Computed values

Compound  Symmetry  Case  Method  Remark  Surface energy [J m-2]
ZnInAsTe  R3m  (11-20) surface  r2SCAN  -  0.45
cubic HfOS  P2₁3, cubic  (110) face  r2SCAN  -  1.01
ZnTiN2  P3m1  (20-21) surface  r2SCAN  -  1.58
hexagonal WAl₅  P6₃22, hexagonal  (101̄1) face  r2SCAN  -  1.62
cubic Cr₃IrN  Pm3̄m, cubic  (211) face  r2SCAN  -  2.41
Hg3SeS2  Cc  (010) surface  r2SCAN  -  0.20
InNbO3  Fd-3m  (110) surface  r2SCAN  perhaps lowered by a distortion  0.70
hexagonal TbPt₂Cu₃  P6/mmm, hexagonal  (112̄1) face  r2SCAN  -  1.61
FeSi-type ReSi  -  (211) face  r2SCAN  -  2.66
orthorhombic HoCoSi₂  Cmcm, orthorhombic  (111) face, no spin  r2SCAN  -  1.67
orthorhombic Zr₆ON₂  Pnnm, orthorhombic  (011) face  r2SCAN  -  1.93
monoclinic HgZn₂Te₃  Cc, monoclinic  (101) face  r2SCAN  -  0.25
ruthenarsenite (RuAs)  -  (210) face  r2SCAN  -  1.19
monoclinic TaSb₂  C2/m, monoclinic  (201̄) face  r2SCAN  -  0.80
Hf₂AlC MAX phase  -  (202̄1) face  PBEsol  -  2.20
B33 ZrAl  -  (130) face  r2SCAN+rVV10  -  2.08
MgZnTe2  P-4m2  (113) surface  r2SCAN  -  0.45
chalcopyrite ZnSnP₂  I4̄2d, tetragonal  (116) face  r2SCAN+rVV10  -  1.05
AgMg2AlSe4  I-42m  (001) surface  r2SCAN  -  0.65
tetragonal C₆N₄  P4₂/mnm, tetragonal  (100) face  r2SCAN  -  0.07
monoclinic Fe₈In₂Sn  C2/m, monoclinic  (401̄) face  r2SCAN  -  1.43
cobaltite (CoAsS)  -  (100) face, no spin  r2SCAN  -  1.19
SrMg2UN4  I-42m  (110) surface  r2SCAN  perhaps lowered by a distortion  1.01
monoclinic CaBiTaO₅  P2₁, monoclinic  (100) face  r2SCAN  -  0.84
orthorhombic Sn₂Te₃  Pnma, orthorhombic  (001) face  r2SCAN  -  0.08
rhombohedral Nb₃Mo₃SnGe  R3, rhombohedral  (011̄2) face  r2SCAN  -  2.44
triclinic V₅C₂  P1̄, triclinic  (010) face  r2SCAN  -  3.05
monoclinic Zr₃SnO₈  P2, monoclinic  (021) face  r2SCAN  -  1.52
tetragonal AgCd₂InS₄  I4̄2m, tetragonal  (102) face  r2SCAN+rVV10  -  0.60
monoclinic Cu₂SiTe₃  Cc, monoclinic  (100) face  r2SCAN+rVV10  may be polar  0.52
tetragonal RbInTe₂  I4/mcm, tetragonal  (211) face  r2SCAN  -  0.24
Ta3Si2  P4/mbm  (221) surface  r2SCAN  -  2.24